{"compound": "CuO", "space_group": "P4₂/mmc", "system": "-1.6% uniaxial strain along [100]", "method": "rSCAN", "DOS within ~0.2 eV of EF [states/eV per atom]": 0.555, "Fermi velocity averaged over the Fermi surface [10⁵ m/s]": 2.955}
{"compound": "Sc3VRu4", "space_group": "P4/mmm", "method": "optB86b-vdW", "DOS within ~0.2 eV of EF [states/eV per atom]": 0.501}
{"compound": "Cs2HgF5", "space_group": "P4/mmm", "method": "HSE", "DOS within ~0.2 eV of EF [states/eV per atom]": 0.598}
{"compound": "Sn3Si5", "space_group": "R3m", "method": "GGA-PBEsol", "DOS within ~0.2 eV of EF [states/eV per atom]": 0.032, "G_Hill [GPa]": 41.06, "VRH Young's modulus [GPa]": 102.3, "elastic tensor component C11 [GPa]": 125.5, "elastic tensor component C12 [GPa]": 39.80, "elastic tensor component C13 [GPa]": 33.38}
{"compound": "Zr₃ZnC", "space_group": "Pm3̄m", "method": "r²SCAN", "DOS within ~0.2 eV of EF [states/eV per atom]": 0.465, "direction-averaged Drude plasma frequency [eV]": 3.870, "orientation-averaged ρλ product [10⁻¹⁶ Ω m²]": 15.83}
{"compound": "Ni2C", "space_group": "I4/mcm", "system": "at 8 GPa", "method": "r2SCAN-L", "DOS within ~0.2 eV of EF [states/eV per atom]": 0.378}
{"compound": "NiPdGaAl", "space_group": "F4̄3m", "method": "optB88-vdW", "DOS within ~0.2 eV of EF [states/eV per atom]": 0.384, "Fermi velocity averaged over the Fermi surface [10⁵ m/s]": 8.364}
{"compound": "Cu₂Al", "space_group": "I4/mmm", "method": "r²SCAN", "DOS within ~0.2 eV of EF [states/eV per atom]": 0.226, "Fermi velocity averaged over the Fermi surface [10⁵ m/s]": 10.64}
{"compound": "LaCu3B", "space_group": "Pm-3m", "method": "GGA-PBEsol", "DOS within ~0.2 eV of EF [states/eV per atom]": 0.562, "G_Hill [GPa]": 33.10, "VRH Young's modulus [GPa]": 90.78, "elastic tensor component C11 [GPa]": 214.1, "elastic tensor component C12 [GPa]": 69.43, "elastic tensor component C44 [GPa]": 18.41}
{"compound": "TaPd₂", "space_group": "Immm", "system": "-1.5% biaxial strain in the (100) plane", "method": "r2SCAN+rVV10", "DOS within ~0.2 eV of EF [states/eV per atom]": 0.541, "Fermi velocity averaged over the Fermi surface [10⁵ m/s]": 5.223, "E_strained − E_unstrained [meV atom⁻¹]": 6.935, "⟨σ∥⟩ (tension positive) [GPa]": -4.451}
{"compound": "TiFeB₂", "space_group": "Amm2", "method": "r²SCAN", "DOS within ~0.2 eV of EF [states/eV per atom]": 0.237, "Fermi velocity averaged over the Fermi surface [10⁵ m/s]": 3.270, "spin polarization near the Fermi level [%]": 25.47, "maximum atom-resolved spin moment [μ_B]": 2.159}
{"compound": "TaMoRu₃Ir₃", "space_group": "P6̄m2", "method": "HSE", "DOS within ~0.2 eV of EF [states/eV per atom]": 0.409}